[r2SCAN] BiPO₄ (bismuth orthophosphate) in Cmcm, #63, at 2 gigapascals: calculated smallest direct gap = 4.713 eV
[PET-OMat-S+D3(BJ) (machine-learned potential)] Sb2Se2Te in R-3m, -2% uniaxial strain along [0001]: total energy per atom referenced to zero strain = 0.789 meV/atom, longitudinal stress in uniaxial tension (+) or compression (−) = -0.439 GPa
[PBEsol+DMFT] V3W5 in Im-3m, on the lattice of Nb3W5: largest long-lived d-shell local moment in the paramagnetic state = 0.111 μ_B, largest unscreened (instantaneous) d-shell local moment = 1.810 μ_B, quasi-particle mass in units of the bare band mass = 1.108
[MACE-MPA-0 (machine-learned potential)] AlZr₂ in I4/mcm, #140, +3% uniaxial deformation along [100]: total energy per atom referenced to zero strain = 0.016 meV/atom, longitudinal stress in uniaxial tension (+) or compression (−) = 0.004 GPa
[HSE06] Rh₂Ir₃La in P6/mmm, #191 (remark: doubtful: it includes the strain energy of another functional's geometry): E_form = -0.39 eV atom⁻¹
[LDA] MnIrCoGe in F-43m: Debye characteristic temperature from elastic data = 353.8 K
[PBEsol] SrNbNO2 in P4mm: E_form = -2.38 eV atom⁻¹
[HISS] GaAl₃N₂As₂ in Cmm2, #35: calculated bandgap = 0.00 eV
[PBEsol] Bi₂O₂Se (bismuth oxyselenide) in I4/mmm, #139, under biaxial strain of +2% in the (100) plane (remark: without LO-TO splitting): highest optical phonon frequency at Γ = 423 cm-1
[WC] Ba₂As in I4/mmm, #139: D(E) averaged from about 0.4 eV below to about 0.4 eV above EF = 0.608 states/eV per atom
[PBEsol] InY₂La in P4/mmm, #123: a = 3.594 Å, cell length c = 8.992 Å, theoretical density = 6.168 g/cm3, average nearest-neighbor distance = 3.312 Å
[rev-vdW-DF2] Pd₂Mg₃Sr in P6/mmm, #191: D(E) averaged from about 0.2 eV below to about 0.2 eV above EF = 0.418 states/eV per atom
[AM05] ScHg₂AgSe₃S in Cm, #8: calculated bandgap = 0.67 eV
[r2SCAN] rock-salt TaC in Fm-3m, +0.8% biaxial strain in the (110) plane: theoretical density = 14.27 g/cm3, average nearest-neighbor distance = 2.234 Å, shortest center-to-vertex distance in the C coordination polyhedron = 2.234 Å, maximum first-shell C–neighbour separation r_max = 2.249 Å, ε⊥ (normal to the (110) plane) = -0.543 % [expt.: unstrained TaC (cubic, Fm-3m): density = 14.5 g/cm³ (293 K)]
[PET-MAD-S 1.6 (machine-learned potential)] Ga₆PAs₂Sb₃ in P3m1, #156: lowest zone-center optical phonon frequency (negative if imaginary) = 33.68 cm-1, directionally averaged lattice thermal conductivity κL at 300 K = 17.62 W/(m·K), in-plane (⊥ c) lattice thermal conductivity at 300 K = 19.70 W/(m·K), c-axis component of the lattice thermal conductivity tensor at 300 K = 13.45 W/(m·K), average κL at 300 K (isotopically pure) = 17.97 W/(m·K)
[r2SCAN+D3(BJ)] Ge₃S₂Se₄ in P3m1, #156: E_form = -0.22 eV atom⁻¹
[PBEsol] HgCu₂BrCl₂I in P1, #1, under biaxial strain of +0.8% in the (001) plane: volume per atom = 26.6 Å^3/atom
[LDA] MoGeSi in I4mm, #107: volume per atom = 13.8 Å^3/atom
[r2SCAN] InNb₆Ti in Pm3̄, #200: theoretical density = 8.154 g/cm3, average nearest-neighbor distance = 2.661 Å, a = 5.273 Å, avg. NN distance at the Ti site (12 neighbors) = 2.932 Å
[HSE06+D3(BJ)] Nb₂TaS₆ in Cm, #8: volume per atom = 18.1 Å^3/atom
[PBEsol+DMFT] CrSi in P213: largest long-lived d-shell local moment in the paramagnetic state = 0.583 μ_B, largest unscreened (instantaneous) d-shell local moment = 2.018 μ_B, quasi-particle mass in units of the bare band mass = 1.573
[TASK] PbMg₂SiSb₄ in I4̄, #82: calculated smallest direct gap = 0.937 eV
[PBEsol] PtYGe₃ in I4mm, #107: ρ × λ parallel to the c axis = 40.80 10⁻¹⁶ Ω m²
[optB88-vdW] Pt3Cu5 in R-3m: E_form = -0.13 eV atom⁻¹